Calculated properties

Compound & Symmetry & Case & Theory & Remark & Result \\
\hline
SrLaAlO4 & I4mm & - & MACE-MPA-0 (machine-learned potential) & - & average volume per atom 13 A^3/atom \\
La6UO12 & R-3 & +1.5% biaxial strain in the (0001) plane, other dimensions held & HSE06 & - & calculated VBM–CBM gap 3.8 eV \\
Mg2SnS4 & I-42m, no. 121 & - & r²SCAN & - & average volume per atom 25 A^3/atom \\
Pt4Al & I4/m, no. 87 & - & AM05 & doubtful: it includes the strain energy of another functional's geometry & formation energy -0.5 eV per atom \\
Ca2Co2N3 & C2/m, no. 12 & at a pressure of 10 GPa & GGA-PBEsol & - & average volume per atom 11 A^3/atom \\
VSnTeS2Se & Cm, no. 8 & - & rVV10 & - & calculated VBM–CBM gap 0.0 eV \\
Cd3Dy & I4/mmm & - & SevenNet-l3i5 (machine-learned potential) & doubtful & average volume per atom 23 A^3/atom \\
In2BAl2P5 & I-4m2, no. 119 & - & GGA-PBEsol & - & minimum optical phonon frequency ω_min at the Γ point (imaginary modes negative) 56.72 cm^-1 \\